Simulation summary

Task: estimate the mBJ result for CuBiO2 [P3m1] (remark: doubtful).
Answer: harmonic mean of the directional hole effective masses 3.490 m₀

Q: What does GGA-PBEsol give for Rb2WF4Cl2 [P4/mmm]?
A: The N(E) within ~0.2 eV of E_F is 0.897 states/eV per atom.

Task: estimate the PET-MAD-S 1.6 (machine-learned potential) result for a sheet of Hf4S3Te3Se2 (+2% biaxial strain in its plane).
Answer: strain energy per atom 7.105 meV per atom and average in-plane stress σ_2D (+ tensile, − compressive) 1.307 N/m

Q: What does GGA-PBE give for BiGa2N3 [P3m1] (on the lattice of InGa2N3) (remark: without LO-TO splitting)?
A: The highest-frequency Γ mode without LO–TO splitting is 725 cm⁻¹.

Q: What does revTPSS give for Zr9Nb [P-6m2] (at 10 GPa)?
A: The N(E) within ~0.2 eV of E_F is 1.171 states/eV per atom.

Q: What does GGA-PBE give for KAlF4 [I-4m2]?
A: The second-order elastic constant C13 is 8.12 GPa, the second-order elastic constant C33 is 25.36 GPa and the second-order elastic constant C44 is 1.60 GPa.

Q: What does GGA-PBEsol give for TiO2(B) [C2/m]?
A: The calculated energy band gap is 2.70 eV.
In the lab, TiO2 (C2/m) shows a band gap of 3.0 eV (TiO2 (B), n-type).

Q: What does vdW-DF2 give for RuCuAl [F-43m] (+1.5% biaxial strain in the (111) plane) (remark: without LO-TO splitting)?
A: The highest-frequency Γ mode without LO–TO splitting is 250 cm⁻¹.

Task: estimate the GGA-PBEsol result for Y2Sc2InGa2N7 [Imm2] (+2% biaxial strain in the (010) plane).
Answer: harmonic mean of the directional hole effective masses 0.473 m₀, strain energy per atom 10.62 meV per atom and ⟨σ_∥⟩ (tension positive) 6.833 GPa

Q: What does r²SCAN give for ordered Mg0.5Hg0.5O [P3m1]?
A: The calculated energy band gap is 0.00 eV.

Q: What does MEAM (force field) give for CsCl-type FeAl (+1% biaxial strain in the (110) plane)?
A: The strain energy per atom is 1.694 meV per atom and the ⟨σ_∥⟩ (tension positive) is 2.131 GPa.

Q: What does PET-MAD-S 1.6 (machine-learned potential) give for Ga5InP6 [P3m1]?
A: The mean atomic volume is 21.1 A^3/atom.

Task: estimate the PET-OMat-S (machine-learned potential) result for Cd5ZnSSe5 [Cm] (+1.2% uniaxial strain along [010]).
Answer: strain energy per atom 0.575 meV per atom and uniaxial tensile stress (negative in compression) 0.551 GPa

Task: estimate the GGA-PBE result for HfGeO4 [Cmmm].
Answer: Θ_D (elastic) 558.0 K

Task: estimate the GGA-PBE result for FeSi-type RuSi.
Answer: volumetric mass density 8.058 g/cm^3, average nearest-neighbor distance ⟨d_NN⟩ 2.400 Å, lattice parameter a 4.739 Å and average nearest-neighbor distance at the 13-coordinate Ru site 2.711 Å
Experiment gives it a density of 8.3 g/cm³ (cubic, T^4) and a = 4.703 Å (FeSi type).

Q: What does GGA-PBEsol give for Ti6VC2N5 [R3m]?
A: The formation energy per atom is -1.56 eV per atom.